Al3RhRu3Ta in Amm2
functional: OFR2
enthalpy of formation: -0.78 eV per atom

Al2CaPd4Y in P-6m2
functional: r2SCAN meta-GGA
electrical resistivity at 300 K: 14.3 μΩ·cm

AlB2GaO7Sr in R3, +3% biaxial strain in the (0001) plane
functional: HSE06 hybrid DFT
volume per atom: 14.8 Å³/atom

PbPt2SiZr2 in R3m
functional: DFT (PBEsol)
elastic modulus C13: 101.4 GPa
elastic modulus C33: 242.2 GPa
elastic modulus C44: 59.35 GPa
Voigt-Reuss-Hill Poisson ratio ν_VRH: 0.315
aggregate compressional wave velocity V_P: 4.603 km s⁻¹
S-wave velocity of the polycrystalline material: 2.390 km s⁻¹

zinc germanium dinitride (ZnGeN2) in I-42d
functional: PET-OMat-S+D3(BJ) (machine-learned potential)
lowest optical phonon frequency at Γ (imaginary shown as negative): 163.9 cm^-1

Au2HfMg in Fm-3m
functional: r2SCAN meta-GGA
DOS within ~0.2 eV of E_F: 0.466 states/eV per atom
mean magnitude of the group velocity on the Fermi surface: 6.983 10⁵ m/s

AgTlSe2 in R-3m, -1.2% biaxial strain in the (11-20) plane
functional: mBEEF
calculated E_gap: 0.00 eV
lab value: unstrained AgTlSe2 (phase not stated): band gap 0.7 eV

F6NbV in I4/mmm, +1% uniaxial strain along [110]
functional: DFT (PBEsol)
avg. transverse strain ε_T: -0.063 %

Ag2Al2S3Se in C2
functional: PET-OMAD-S (machine-learned potential)
volume per atom: 21.5 Å³/atom

CIn2Ru2Y in P4/mmm
functional: optPBE-vdW
DOS within ~0.2 eV of E_F: 0.564 states/eV per atom

TiHfSi2 in Pmc21, on the lattice of TiNbSi2
functional: DFT (PBEsol)
electrical resistivity at 300 K: 17.0 μΩ·cm

Co5NiAl2 in I4/mmm
functional: r²SCAN+rVV10
remark: doubtful: the cell and its end members may not have kept one structure
formation energy referenced to the Pm-3m phases of Ni3Al and Co3Al: 8.906 meV/atom

CdHg2Te4Zn in P-4m2, -1% biaxial strain in the (110) plane
functional: Stillinger-Weber (force field)
strain energy: 1.116 meV/atom
average in-plane stress (tensile positive): -0.556 GPa

C3N6Y2 in C2/m, -3% biaxial strain in the (001) plane
functional: DFT-LDA
volume per atom: 11.5 Å³/atom

ordered InP0.8Sb0.2 in Imm2, -3.6% biaxial strain in the (100) plane, other dimensions held
functional: OFR2
strain energy: 36.00 meV/atom
average in-plane stress (tensile positive): -6.018 GPa

orthorhombic lanthanum yttriate in Pnma
functional: PET-MAD-S 1.6 (machine-learned potential)
volume per atom: 15.3 Å³/atom

TaMoCN in P-3m1
functional: GAM
DOS within ~0.2 eV of E_F: 0.212 states/eV per atom

Cd3S3SeZn in P3m1, at 1 GPa
functional: DFT (PBEsol)
lowest optical phonon frequency at Γ (imaginary shown as negative): 31.20 cm^-1

Hg2MgSe4Zn in P-42m
functional: HSEsol
electron band mass: 0.09 m_e

Cu4RbS3 in P4/mmm
functional: DFT (PBEsol)
volume per atom: 17.3 Å³/atom

ordered Sr0.75Ca0.25S in Cmmm
functional: r2SCAN meta-GGA
cell length a: 8.439 angstrom
b: 11.93 angstrom
c lattice constant: 4.219 angstrom
density: 3.371 g/cm^3
mean NN distance: 2.958 angstrom

Fe5Ge2Mo in P-4m2
functional: DFT (PBEsol)
incompressibility: 204 GPa

O7Si2Ti2 in C2/m
functional: DFT (PBEsol)
enthalpy of formation: -2.82 eV per atom

BaSr3O4 in Pm-3m, -1% biaxial strain in the (001) plane
functional: LDA+SOC
remark: without LO-TO splitting
ω_max(Γ): 317 cm^-1